Computed values

Calculations on Mn3AgC (space group Pm-3m, No. 221) with r2SCAN yield an energy above competing phases of 22 meV/atom and a states at Fermi level of 0.31 per eV per atom.
With r²SCAN+D4, we obtain for C7H8S2 (space group P1, No. 1) an energy above competing phases of 141 meV/atom.